GGA-PBEsol predicts that Mg3La2YAg3 (Amm2) has a formation enthalpy of -0.26 eV per atom. r²SCAN predicts that a (010) film of ZrTaC2 (approx. thickness 9 Å, Al instead of the outermost Ta) has a WF of 4.14 eV.